Simulation summary

cubic Os4AlSi3 [Im-3m, No. 229] was studied in r²SCAN, where its calculated bandgap equals 0.00 eV.